Simulation summary

With PET-MAD-S 1.6 (machine-learned potential), we obtain for the (001) surface of monoclinic SrCu2In5 intermetallic [C2/m] (4.0 Å film) a surface energy γ of 0.8 J m-2.
Calculations on the (001) surface of Ca3Ir2Zn3 [Cmcm] (7.4 Å film) with HSE06 (remark: doubtful: it includes the strain energy of another functional's geometry) yield a surface energy γ of 0.8 J m-2.
With r²SCAN, we obtain for the (001) surface of orthorhombic Ta6W5Ru intermetallic [Immm] (6.8 Å film) a surface energy γ of 3.4 J m-2.
Calculations on the (101) surface of tetragonal TiBi2 intermetallic [I4/mcm] (4.5 Å film) with r2SCAN+rVV10 (remark: doubtful: it includes the strain energy of another functional's geometry) yield a surface energy γ of 0.8 J m-2.
With LDA, we obtain for the (010) surface of monoclinic Ti3C2O [C2/m] (4.5 Å film) (remark: doubtful: it includes the strain energy of another functional's geometry) a surface energy γ of 3.1 J m-2.
With r2SCAN+rVV10, we obtain for the (100) surface of tetragonal CuThAsO [P4/nmm] (7.9 Å film) (remark: doubtful: it includes the strain energy of another functional's geometry) a surface energy γ of 1.6 J m-2.
Calculations on the (100) surface of tetragonal YbFe2Ge2 (ytterbium iron germanide) [I4/mmm] (5.8 Å film) with HISS (remark: doubtful: it includes the strain energy of another functional's geometry) yield a surface energy γ of 1.1 J m-2.
Calculations on the (001) surface of Ba3Sr [Cmcm] (3.4 Å film) with HSE12s (remark: doubtful: it includes the strain energy of another functional's geometry) yield a surface energy γ of 0.3 J m-2.
With SevenNet-l3i5 (machine-learned potential), we obtain for the (0001) surface of MoPt3Ni3 [P63/m] (6.4 Å film) a surface energy γ of 1.8 J m-2.
Calculations on the (100) surface of tetragonal TaMoO4 (tantalum molybdenum oxide) [I41md] (6.9 Å film) with r²SCAN yield a surface energy γ of 1.3 J m-2.
Calculations on the (010) surface of orthorhombic Ag2NiGaF8 (silver nickel gallium fluoride) [Cmmm] (3.7 Å film) with HSE06 (remark: doubtful: it includes the strain energy of another functional's geometry) yield a surface energy γ of 0.1 J m-2.
With PET-MAD-S 1.6 (machine-learned potential), we obtain for the (100) surface of orthorhombic SrZnO2 (strontium zinc oxide) [Pnma] (5.8 Å film) (remark: doubtful: the cells may differ in a second way, such as a distortion that only some of them made, so their differences needn't come from the stated change) a surface energy γ of 1.2 J m-2.
Calculations on the (110) surface of monoclinic Ti3Al7 intermetallic [C2/m] (3.7 Å film) with PBEsol yield a surface energy γ of 1.9 J m-2.
Calculations on the (100) surface of tetragonal SrAg5In intermetallic [I-4m2] (10.8 Å film) with HSEsol (remark: doubtful: it includes the strain energy of another functional's geometry) yield a surface energy γ of 0.9 J m-2.
Calculations on the (11-20) surface of Rb2NaIrBr6 [P-3m1] (11.0 Å film) with PBEsol yield a surface energy γ of 0.1 J m-2.
Calculations on the (11-20) surface of trigonal Sc3HfSn2C2 (scandium hafnium tin carbide) [P3m1] (8.3 Å film) with PBEsol yield a surface energy γ of 1.9 J m-2.
Calculations on the (10-10) surface of NbCo2 [P63/mmc] (4.1 Å film) with r²SCAN (remark: doubtful) yield a surface energy γ of 2.6 J m-2.
With r²SCAN, we obtain for the (001) surface of monoclinic RbZnI3 (rubidium zinc iodide) [C2/m] (11.7 Å film) a surface energy γ of 0.1 J m-2.
With PBEsol, we obtain for the (100) surface of tetragonal HfBa2S2Se2 [I4/mmm] (7.4 Å film) a surface energy γ of 0.6 J m-2.
Calculations on the (100) surface of tetragonal SnCs2Cl2I2 [I4/mmm] (8.3 Å film) with PBEsol+D3 (remark: doubtful: it includes the strain energy of another functional's geometry) yield a surface energy γ of 0.3 J m-2.
Calculations on the (010) surface of orthorhombic SrMg5In6 intermetallic [Cmmm] (21.2 Å film) with r²SCAN yield a surface energy γ of 0.7 J m-2.
Calculations on the (100) surface of tetragonal CaRhNiSi2 (calcium rhodium nickel silicide) [I-4m2] (7.9 Å film) with r²SCAN yield a surface energy γ of 1.6 J m-2.
Calculations on the (11-20) surface of hexagonal PtPd5 intermetallic [P-6m2] (4.1 Å film) with r2SCAN+SOC (remark: doubtful: it includes the strain energy of another functional's geometry) yield a surface energy γ of 1.8 J m-2.
Calculations on the (110) surface of tetragonal RuIr5 intermetallic [P4/mmm] (7.6 Å film) with mBEEF (remark: doubtful: it includes the strain energy of another functional's geometry) yield a surface energy γ of 3.3 J m-2.
With r2SCAN+SOC, we obtain for the (110) surface of cubic Cs2TcBr6 (cesium technetium bromide) [Fm-3m] (11.1 Å film) (remark: doubtful: it includes the strain energy of another functional's geometry) a surface energy γ of 0.1 J m-2.
With r²SCAN, we obtain for the (010) surface of monoclinic PdNiSn4 intermetallic [P21/c] (7.0 Å film) (remark: doubtful: the cells may differ in a second way, such as a distortion that only some of them made, so their differences needn't come from the stated change) a surface energy γ of 0.6 J m-2.
Calculations on the (100) surface of tetragonal ZrAu2Al2 intermetallic [P4/nmm] (4.1 Å film) with HISS (remark: doubtful: it includes the strain energy of another functional's geometry) yield a surface energy γ of 1.4 J m-2.
With WC, we obtain for the (110) surface of monoclinic CoNi2Sn4 intermetallic [C2/m] (11.3 Å film) (remark: doubtful: it includes the strain energy of another functional's geometry) a surface energy γ of 1.4 J m-2.
With HSE06, we obtain for the (110) surface of tetragonal Hf3TaRh2 intermetallic [P4/mmm] (6.9 Å film) (remark: doubtful: it includes the strain energy of another functional's geometry) a surface energy γ of 2.0 J m-2.
With r²SCAN, we obtain for the (001) surface of NiGe [P4/nmm] (4.8 Å film) a surface energy γ of 1.1 J m-2.
Calculations on the (110) surface of L21 SnPd2Y (4.7 Å film) with mBEEF (remark: doubtful: it includes the strain energy of another functional's geometry) yield a surface energy γ of 0.9 J m-2.
Calculations on the (001) surface of Hf2TaGe6 [C222] (6.9 Å film) with PBEsol yield a surface energy γ of 1.8 J m-2.